## TiHf3N4 [I4/mmm]
PBE results
lattice parameter a: 4.482 Å
c-axis lattice parameter: 8.949 Å
calculated density: 11.81 g/cm³
average nearest-neighbour interatomic distance: 2.237 Å
smallest first-neighbour distance of nitrogen: 2.234 Å
longest N bond length in the first coordination shell: 2.241 Å

## PtIrSi2 [Pmn2_1]
r2SCAN results
lattice parameter a: 3.546 Å
b-axis lattice constant: 5.446 Å
c-axis lattice parameter: 6.046 Å
calculated density: 12.61 g/cm³
average nearest-neighbour interatomic distance: 2.399 Å
smallest first-neighbour distance of platinum: 2.399 Å

## Ni4Co2FeMn [Pmm2], ε_[001] = -0.5%, uniaxial
PBEsol results
lattice parameter a: 3.484 Å
b-axis lattice constant: 3.497 Å
c-axis lattice parameter: 6.956 Å
calculated density: 9.081 g/cm³
average nearest-neighbour interatomic distance: 2.449 Å
smallest first-neighbour distance of cobalt: 2.439 Å

## PdNiSi2 [P2_1], at a pressure of 4 GPa
PBEsol results
lattice parameter a: 4.453 Å
b-axis lattice constant: 4.828 Å
c-axis lattice parameter: 4.601 Å
calculated density: 7.437 g/cm³
average nearest-neighbour interatomic distance: 2.387 Å
smallest first-neighbour distance of nickel: 2.380 Å

## FeCu5F8 [R-3m]
PBE+U results
lattice parameter a: 5.991 Å
c-axis lattice parameter: 19.01 Å

## Sb2Se2Te [R-3m], ε_[1-100] = -1.5%, uniaxial
PBE+D3(BJ) results
lattice parameter a: 4.068 Å
c-axis lattice parameter: 28.73 Å
calculated density: 6.340 g/cm³
average nearest-neighbour interatomic distance: 2.868 Å
smallest first-neighbour distance of tellurium: 3.129 Å
longest Te bond length in the first coordination shell: 3.129 Å
observed: unstrained Sb2Se2Te (tetradymite type, R-3m): a = 4.105 Å

## Ru2WTa [Pmmm], at a pressure of 5 GPa
PBEsol results
lattice parameter a: 2.872 Å
b-axis lattice constant: 3.611 Å
c-axis lattice parameter: 5.708 Å
calculated density: 15.90 g/cm³
average nearest-neighbour interatomic distance: 2.706 Å
smallest first-neighbour distance of tantalum: 2.727 Å

## ZrSi2O6 [C222], (010)-plane biaxial strain: +1.5%
PBE results
lattice parameter a: 5.290 Å
b-axis lattice constant: 9.787 Å
c-axis lattice parameter: 6.131 Å
calculated density: 2.546 g/cm³
average nearest-neighbour interatomic distance: 1.672 Å
smallest first-neighbour distance of oxygen: 1.635 Å